compound	space group	case	theory	result
Ta2Ra2O7	Cmcm, no. 63	-	r2SCANh	calculated energy band gap 4.29 eV
BiPbBa2O6	C2/m, no. 12	-	DFT-r2SCAN	atomic volume 16.2 Å³ per atom
ordered Mg0.2Zn0.8Se	P3m1, no. 156	-	DFT-HSE06	net spin moment 0.00 μB/atom
Au5Ba	P6/mmm, no. 191	-	r2SCAN+rVV10	net spin moment 0.00 μB/atom
SmPdGe	Pnma	-	DFT-r2SCAN	heat of formation -1.01 eV per atom
GaCuTeS	I212121, no. 24	temperature: 600, bands: hse06, carriers: holes, doping: 19	AMSET without the carriers' screening of phonons (r2SCAN's bands fitted to HSE06's, with spin-orbit coupling)	S (AMSET, p = 10¹⁹ cm⁻³, T = 600 K) 340 μV/K; AMSET-calculated p-type power factor maximized over carrier concentration at 600 K 21.8 μW/(cm K²); AMSET best-axis power factor S²σ at optimal hole doping at 600 K 27.8 μW/(cm K²); p-type power factor anisotropy at 600 K (AMSET, best-axis peak over worst-axis value at the same doping) 2.7; figure of merit zT at 600 K and optimal hole doping, using an assumed value of κl 0.61
TiSc4S8	R-3m, no. 166	-	r2SCAN, Reuss's bound at 300 K	r2SCAN Reuss-averaged bulk modulus at 300 K 56.7 GPa
monoclinic wolframite scandium orthoniobate	-	-	G0W0@r2SCAN, before the exciton	calculated Eg (G0W0, no excitonic correction) 5.48 eV